First-principles data

WC run on SrCaNH (No. 74) (remark: doubtful: it includes the strain energy of another functional's geometry) finished: excess enthalpy over a mechanical mixture of Fd-3m Sr2NH and Fd-3m Ca2NH = 20.16 meV per atom